Relaxed structures from a DFT study of O on As's site at the As core of the 90° Shockley partial in AlAs (F-43m)

They can include metastable forms and reference structures, such as a clean host or a free molecule. Learned potentials proposed many of the starting structures, and made any amorphous part.

The defect in the dipole's cell (Al288As287O, net moment 1 μB), relaxed in r2SCAN:
576
Lattice="19.6482 -19.728 0.0167 22.0094 19.728 -0.0284 0 0 16.0645" pbc="T T T"
As 10.985 -10.303 0.007
As 24.896 -10.247 0.008
Al 20.299 -9.451 0.006
Al 27.204 -9.446 0.005
As 20.346 -6.988 0.012
As 27.224 -6.998 0.023
Al 15.717 -6.16 0.002
Al 22.668 -6.155 0.013
Al 29.529 -6.211 0.045
Al 8.616 -6.142 0.009
As 8.524 -3.678 0.011
As 15.854 -3.698 0.003
As 22.803 -3.695 0.017
Al 18.219 -2.873 0.012
Al 25.129 -2.855 0.012
As 18.582 -0.428 0.01
As 25.513 -0.411 -0.007
Al 7.931 0.42 0.047
Al 20.91 0.423 0.003
As 28.196 2.838 0.013
As 21.195 2.875 0.012
As 14.392 3.023 -0.008
Al 30.611 3.503 0.025
Al 23.528 3.71 0.015
Al 16.687 3.762 0.008
As 30.656 6.023 0.003
As 16.749 6.204 0.011
As 23.636 6.17 0.009
Al 19.051 7.005 0.007
Al 25.968 6.984 0.012
As 12.149 9.444 -0.009
As 26.001 9.449 -0.001
As 19.065 9.456 0.003
Al 14.442 10.266 0.009
Al 21.368 10.283 -0.006
Al 28.334 10.26 0.002
As 14.398 12.722 0.024
As 21.323 12.743 -0.02
As 28.305 12.732 -0.016
Al 23.631 13.565 -0.022
As 29.595 -3.767 0.065
As 3.445 -0.419 0.051
Al 31.889 -2.989 0.23
Al 13.994 0.624 0.238
As 32.348 -0.584 0.586
Al 11.635 0.619 1.396
As 34.648 -0.611 1.687
As 12.26 -3.588 1.865
Al 39.27 0.421 1.905
As 10.969 2.945 1.926
As 20.024 16.014 1.948
As 21.962 19.305 1.948
As 16.96 -16.85 1.976
Al 19.274 -16.021 1.996
As 19.165 -13.563 2.005
As 26.062 -13.522 1.994
Al 14.467 -12.777 2.005
Al 21.476 -12.738 2.01
As 14.473 -10.291 2.006
As 21.447 -10.278 2.013
As 28.333 -10.272 2.007
Al 16.81 -9.456 2.014
Al 30.648 -9.518 2.02
Al 9.83 -9.427 2.019
Al 23.754 -9.446 2.019
As 30.64 -7.092 2.031
As 16.858 -6.984 2.023
As 23.786 -6.991 2.023
As 9.844 -6.927 2.014
Al 19.198 -6.163 2.021
Al 26.095 -6.179 2.026
Al 12.193 -6.08 1.952
As 5.034 -3.681 2.013
As 19.337 -3.699 2.032
As 26.188 -3.722 2.03
Al 35.118 -3.02 1.972
Al 21.681 -2.861 2.024
Al 28.493 -2.928 2.049
Al 14.701 -2.829 1.993
As 28.79 -0.473 2.015
As 22.008 -0.41 2.023
Al 4.635 0.425 2.042
Al 17.54 0.419 2.043
Al 24.355 0.431 1.992
As 4.226 2.87 1.991
As 17.763 2.877 2.019
As 24.684 2.88 2.024
Al 34.168 3.559 1.983
Al 20.074 3.705 2.025
Al 27.052 3.681 2.032
Al 6.484 3.762 1.962
Al 13.235 3.813 1.984
As 27.139 6.148 2.02
As 34.141 6.063 1.985
As 13.292 6.246 2.011
As 20.178 6.164 2.017
Al 29.499 6.913 2.021
Al 8.709 7.02 1.965
Al 15.6 7.009 2.013
Al 22.491 6.997 2.018
As 29.522 9.411 2.003
As 15.6 9.455 2.013
As 22.522 9.46 2.006
Al 17.902 10.263 2.006
Al 24.842 10.284 2.006
As 17.857 12.716 1.99
As 24.812 12.75 1.99
Al 20.147 13.554 1.981
Al 27.136 13.578 1.995
Al 22.313 16.851 1.956
Al 32.93 -6.304 2.109
Al 7.358 -2.807 2.051
As 15.247 -0.421 2.074
As 31.747 2.742 2.122
As 32.884 -3.882 2.237
As 7.021 -0.354 2.173
Al 31.061 0.356 2.425
As 11.801 -0.397 3.71
Al 35.708 0.402 3.805
Al 11.196 -2.78 3.933
As 38.101 -0.424 3.877
As 20.434 -16.854 4.003
Al 22.734 -16.023 4.016
As 15.673 -13.575 4.007
As 22.624 -13.568 4.018
Al 17.998 -12.746 4.013
Al 24.921 -12.738 4.018
As 10.993 -10.289 4.025
As 17.978 -10.282 4.018
As 24.881 -10.289 4.024
Al 20.3 -9.457 4.022
Al 27.184 -9.49 4.02
Al 13.317 -9.414 4.008
As 27.183 -7.053 4.032
As 20.344 -6.995 4.027
As 13.342 -6.92 3.993
Al 29.499 -6.336 4.037
Al 22.661 -6.161 4.03
Al 15.702 -6.13 4.029
Al 8.687 -6.032 4.026
As 29.484 -3.921 4.034
As 36.276 -3.765 3.995
As 15.807 -3.658 4.043
As 22.788 -3.702 4.035
As 8.714 -3.508 4.031
Al 3.791 -2.879 4.007
Al 18.195 -2.856 4.038
Al 25.108 -2.875 4.037
As 3.44 -0.424 4.003
As 25.394 -0.42 4.032
Al 1.107 0.42 3.967
Al 27.699 0.412 3.977
As 35.442 2.847 3.968
As 14.323 2.879 3.977
As 21.206 2.876 4.035
As 7.568 3.014 3.996
Al 16.624 3.703 4.018
Al 23.54 3.709 4.034
Al 37.782 3.689 3.956
Al 9.864 3.8 3.957
As 9.855 6.239 3.968
As 16.716 6.162 4.022
As 23.651 6.174 4.025
Al 32.991 6.944 4.002
Al 12.153 7.027 4.018
Al 19.025 6.978 4.021
Al 25.985 6.995 4.027
As 19.049 9.434 4.011
As 12.147 9.458 4.028
As 26.025 9.468 4.013
Al 14.464 10.21 4.043
Al 21.353 10.271 4.009
Al 28.364 10.287 4.011
As 21.311 12.732 3.99
As 28.365 12.784 3.997
Al 16.716 13.507 4.008
Al 23.618 13.557 3.991
As 23.495 16.017 3.968
Al 18.872 16.853 3.95
As 18.57 -0.41 4.095
Al 14.098 0.411 4.059
Al 20.921 0.423 4.062
As 28.21 2.838 4.06
Al 30.624 3.605 4.124
As 30.651 6.089 4.069
As 14.449 12.638 4.072
Al 31.701 -3.049 4.236
Al 8.032 0.618 4.25
As 31.188 -0.638 4.778
Al 10.377 0.615 5.405
As 28.908 -0.612 5.847
As 34.828 -0.485 5.869
Al 39.296 0.419 5.895
As 10.975 2.948 5.945
As 22.004 19.315 5.949
As 16.952 -16.855 5.997
Al 19.272 -16.028 6.013
As 19.163 -13.567 6.024
As 26.061 -13.521 6.04
Al 14.512 -12.732 6.018
Al 21.475 -12.743 6.029
As 14.493 -10.259 6.013
As 21.444 -10.283 6.033
As 28.336 -10.269 6.029
Al 23.75 -9.454 6.031
Al 9.832 -9.424 6.035
Al 16.827 -9.443 6.026
As 16.873 -6.978 6.026
As 23.778 -7 6.04
As 9.844 -6.926 6.032
Al 19.209 -6.159 6.036
Al 26.089 -6.206 6.043
Al 12.192 -6.077 6.022
As 5.009 -3.706 6.009
As 19.349 -3.699 6.038
As 12.253 -3.582 6.026
Al 28.48 -3.031 6.036
Al 21.691 -2.862 6.05
Al 35.133 -2.949 5.994
Al 7.325 -2.827 6.021
Al 4.482 0.42 6.045
As 4.215 2.878 6.014
As 17.741 2.873 6.033
Al 13.263 3.746 5.989
Al 20.062 3.698 6.036
Al 34.278 3.684 6.023
Al 6.485 3.761 6.03
As 13.285 6.194 6.015
As 20.17 6.16 6.03
As 27.137 6.157 6.043
As 34.198 6.15 6.01
Al 8.712 7.017 5.989
Al 15.591 6.984 6.037
Al 22.486 6.991 6.029
As 29.517 9.434 6.033
As 22.516 9.454 6.018
Al 17.906 10.242 6.021
Al 24.836 10.275 6.017
As 17.875 12.691 6.005
As 24.8 12.739 6
Al 20.157 13.554 5.998
Al 27.123 13.56 5.996
As 20.04 16.017 5.962
Al 22.327 16.856 5.975
Al 30.646 -9.493 6.055
As 30.641 -7.059 6.067
Al 32.948 -6.307 6.093
As 32.922 -3.876 6.147
As 26.167 -3.756 6.051
Al 14.67 -2.805 6.072
As 6.774 -0.417 6.1
As 22.052 -0.415 6.066
Al 17.395 0.425 6.095
Al 24.385 0.437 6.071
As 24.686 2.886 6.051
Al 27.046 3.692 6.052
Al 29.489 6.945 6.069
As 15.604 9.428 6.055
As 15.001 -0.353 6.196
As 31.949 2.822 6.152
Al 32.618 0.448 6.423
As 10.226 -0.412 7.712
Al 35.981 0.401 7.828
Al 10.844 -2.805 7.941
As 38.281 -0.435 7.941
As 20.432 -16.854 8.024
Al 22.729 -16.019 8.036
As 15.681 -13.563 8.03
As 22.632 -13.558 8.038
Al 18.006 -12.735 8.036
Al 24.92 -12.692 8.035
As 10.992 -10.287 8.047
As 17.982 -10.27 8.039
As 24.9 -10.244 8.041
Al 13.325 -9.442 8.028
Al 20.305 -9.446 8.043
Al 27.21 -9.439 8.037
As 13.371 -6.963 8.009
As 20.351 -6.983 8.048
Al 15.723 -6.153 8.038
Al 8.614 -6.14 8.042
As 36.296 -3.803 7.976
As 8.521 -3.676 8.043
As 15.86 -3.692 8.039
Al 3.814 -2.869 8.028
As 25.627 -0.417 8.017
Al 1.096 0.417 8.025
Al 28.035 0.405 8.033
As 28.26 2.848 8.042
As 35.474 2.827 8.016
As 7.626 2.888 8.013
As 21.197 2.877 8.048
As 14.39 3.023 8.027
Al 37.796 3.702 7.997
Al 9.877 3.785 7.959
Al 16.684 3.764 8.043
As 9.851 6.226 7.994
As 16.747 6.206 8.048
As 23.636 6.17 8.043
Al 32.99 6.945 8.029
Al 12.156 7.006 8.025
Al 19.048 7.007 8.04
Al 25.969 6.981 8.048
As 12.149 9.446 8.041
As 26 9.448 8.031
As 19.063 9.458 8.036
Al 21.366 10.285 8.026
Al 28.33 10.267 8.034
As 21.322 12.745 8.011
As 28.302 12.737 8.015
Al 16.724 13.482 8.01
Al 23.63 13.567 8.009
As 23.511 16.028 7.99
Al 18.894 16.829 7.978
As 27.236 -6.987 8.052
Al 22.673 -6.152 8.053
Al 29.545 -6.192 8.069
As 22.814 -3.689 8.059
As 29.62 -3.729 8.079
Al 18.226 -2.869 8.053
Al 25.145 -2.857 8.062
As 3.445 -0.418 8.086
As 18.597 -0.423 8.054
Al 7.926 0.42 8.078
Al 20.933 0.422 8.062
Al 23.531 3.71 8.054
As 30.667 6.057 8.078
Al 14.454 10.236 8.065
As 14.428 12.681 8.104
Al 31.957 -3.034 8.209
Al 30.67 3.549 8.163
Al 13.991 0.624 8.27
As 32.538 -0.639 8.679
Al 11.63 0.619 9.429
As 34.82 -0.63 9.715
As 12.259 -3.587 9.898
As 16.977 -16.847 10.025
Al 19.289 -16.016 10.036
As 19.174 -13.557 10.043
As 26.067 -13.511 10.029
Al 14.473 -12.78 10.041
Al 21.485 -12.73 10.046
As 14.477 -10.292 10.041
As 21.458 -10.27 10.049
As 28.341 -10.249 10.044
Al 16.813 -9.454 10.048
As 9.844 -6.922 10.048
Al 12.193 -6.078 9.986
As 5.031 -3.677 10.047
Al 35.181 -3.054 10
Al 14.7 -2.829 10.026
Al 39.306 0.428 9.986
As 4.228 2.876 10.025
As 10.967 2.946 9.96
Al 34.184 3.542 10.045
Al 6.486 3.77 9.995
Al 13.233 3.813 10.018
As 27.143 6.138 10.049
As 34.149 6.051 10.023
As 13.293 6.245 10.048
As 20.176 6.169 10.049
Al 8.713 7.037 10
Al 22.488 7.001 10.049
As 29.516 9.434 10.04
As 22.521 9.463 10.038
Al 17.907 10.26 10.046
Al 24.84 10.287 10.037
As 17.866 12.711 10.036
As 24.81 12.753 10.022
Al 20.156 13.551 10.021
Al 27.133 13.583 10.027
As 20.037 16.009 9.998
Al 22.323 16.85 10
As 21.988 19.306 10.003
Al 30.65 -9.478 10.061
Al 9.83 -9.42 10.058
Al 23.766 -9.434 10.053
As 16.865 -6.98 10.057
As 23.806 -6.978 10.058
As 30.643 -7.038 10.076
Al 19.206 -6.158 10.059
Al 26.117 -6.159 10.061
As 19.354 -3.693 10.069
As 26.228 -3.703 10.07
Al 21.705 -2.854 10.069
Al 28.537 -2.899 10.095
Al 7.356 -2.805 10.084
As 28.978 -0.467 10.119
As 15.243 -0.42 10.106
As 22.086 -0.406 10.063
Al 4.633 0.429 10.078
Al 17.536 0.421 10.075
Al 24.471 0.417 10.054
As 17.762 2.878 10.051
As 24.7 2.875 10.052
Al 20.071 3.71 10.056
Al 27.067 3.662 10.068
Al 29.49 6.944 10.066
Al 15.602 7.005 10.056
As 15.607 9.448 10.071
Al 32.936 -6.266 10.155
As 7.02 -0.352 10.206
As 31.793 2.632 10.226
As 32.915 -3.827 10.271
Al 31.316 0.146 10.621
As 11.797 -0.397 11.742
As 38.089 -0.431 11.934
Al 35.683 0.365 11.909
As 20.447 -16.847 12.044
As 15.671 -13.58 12.044
Al 17.997 -12.745 12.049
Al 13.314 -9.42 12.041
As 13.341 -6.924 12.025
Al 3.793 -2.877 12.046
Al 11.194 -2.781 11.965
As 3.446 -0.422 12.045
Al 1.117 0.425 12.022
As 35.461 2.818 12.012
As 14.324 2.877 12.008
As 7.57 3.02 12.028
Al 37.788 3.685 12.001
Al 9.866 3.808 11.989
As 9.857 6.248 12
Al 32.987 6.932 12.036
Al 12.154 7.039 12.049
As 19.053 9.435 12.05
As 26.023 9.468 12.041
Al 21.356 10.272 12.045
Al 28.358 10.3 12.045
As 21.315 12.732 12.031
As 28.362 12.793 12.03
Al 23.621 13.558 12.027
As 23.498 16.017 12.011
Al 18.874 16.85 11.998
Al 22.744 -16.01 12.052
As 22.639 -13.552 12.053
Al 24.935 -12.712 12.052
As 10.993 -10.297 12.057
As 17.982 -10.28 12.052
As 24.91 -10.255 12.057
Al 20.306 -9.45 12.056
Al 27.213 -9.43 12.055
As 20.359 -6.987 12.06
As 27.241 -6.976 12.068
Al 29.55 -6.18 12.081
Al 15.701 -6.131 12.061
Al 22.68 -6.148 12.066
Al 8.685 -6.029 12.059
As 36.278 -3.769 12.057
As 15.808 -3.659 12.074
As 22.831 -3.689 12.073
As 29.616 -3.725 12.095
As 8.713 -3.506 12.063
Al 18.196 -2.856 12.067
Al 25.162 -2.853 12.092
As 18.576 -0.41 12.116
As 25.559 -0.41 12.097
Al 14.093 0.411 12.091
Al 20.932 0.422 12.075
As 28.213 2.84 12.097
As 21.207 2.877 12.059
Al 30.607 3.608 12.149
Al 16.625 3.701 12.052
Al 23.541 3.708 12.059
As 30.649 6.092 12.085
As 16.72 6.158 12.061
As 23.649 6.174 12.052
Al 19.026 6.979 12.056
Al 25.982 6.993 12.052
As 12.148 9.474 12.058
Al 14.458 10.24 12.084
As 14.437 12.677 12.124
Al 16.718 13.51 12.051
Al 31.804 -2.656 12.156
O 31.793 -0.779 12.151
Al 27.94 0.378 12.176
Al 8.033 0.623 12.281
Al 10.379 0.618 13.44
As 34.561 -0.489 13.877
Al 31.996 0.059 13.876
As 16.958 -16.856 14.037
Al 19.275 -16.024 14.049
Al 14.474 -12.773 14.05
As 14.477 -10.289 14.044
As 5.012 -3.706 14.045
Al 35.089 -2.902 14.023
Al 39.269 0.414 13.951
As 4.222 2.882 14.048
As 10.977 2.951 13.975
Al 34.19 3.567 14.025
Al 13.265 3.747 14.019
As 34.157 6.067 14.035
As 13.288 6.196 14.042
Al 8.715 7.03 14.019
Al 24.838 10.273 14.048
As 17.872 12.696 14.049
As 24.803 12.737 14.034
Al 20.155 13.556 14.036
Al 27.125 13.561 14.033
As 20.034 16.018 14.01
Al 22.321 16.858 14.015
As 21.986 19.315 13.991
As 19.166 -13.563 14.057
As 26.066 -13.512 14.072
Al 21.48 -12.734 14.061
As 21.456 -10.272 14.064
As 28.341 -10.253 14.06
Al 16.813 -9.459 14.056
Al 30.647 -9.467 14.078
Al 9.83 -9.428 14.064
Al 23.764 -9.431 14.062
As 16.867 -6.99 14.056
As 23.811 -6.973 14.072
As 30.631 -7.028 14.092
As 9.843 -6.928 14.063
Al 19.205 -6.165 14.064
Al 32.897 -6.182 14.098
Al 12.19 -6.08 14.052
Al 26.125 -6.149 14.078
As 19.347 -3.704 14.064
As 26.264 -3.693 14.094
As 32.827 -3.713 14.137
As 12.252 -3.585 14.056
Al 21.692 -2.864 14.07
Al 7.328 -2.827 14.055
Al 14.667 -2.807 14.101
Al 28.58 -2.846 14.112
As 29.241 -0.465 14.128
As 6.781 -0.415 14.133
As 22.047 -0.416 14.075
Al 4.491 0.424 14.081
Al 17.391 0.422 14.115
Al 24.381 0.43 14.068
As 31.852 2.607 14.069
As 17.743 2.87 14.063
As 24.675 2.884 14.074
Al 20.064 3.697 14.063
Al 27.032 3.698 14.079
Al 6.49 3.768 14.063
As 20.172 6.159 14.062
As 27.131 6.163 14.068
Al 29.483 6.948 14.085
Al 15.592 6.99 14.068
Al 22.488 6.989 14.059
As 15.604 9.437 14.083
As 29.514 9.437 14.058
As 22.519 9.452 14.051
Al 17.907 10.248 14.058
As 14.998 -0.355 14.224
As 10.229 -0.412 15.745
Al 35.793 0.367 15.83
As 13.366 -6.971 16.039
As 36.247 -3.779 16.011
Al 10.846 -2.806 15.973
As 38.153 -0.43 15.95
Al 27.892 0.388 15.999
As 35.434 2.814 16.028
As 7.628 2.888 16.044
Al 37.761 3.689 16.016
Al 9.879 3.785 15.99
As 9.853 6.226 16.021
Al 32.975 6.923 16.042
Al 12.158 7.006 16.049
Al 16.701 13.506 16.039
As 23.513 16.026 16.023
Al 18.851 16.843 16.005
As 20.434 -16.854 16.057
Al 22.73 -16.019 16.068
As 15.665 -13.574 16.059
As 22.63 -13.559 16.069
Al 17.992 -12.743 16.064
Al 24.918 -12.695 16.066
As 17.975 -10.277 16.068
Al 13.317 -9.452 16.055
Al 3.815 -2.87 16.061
Al 1.096 0.417 16.054
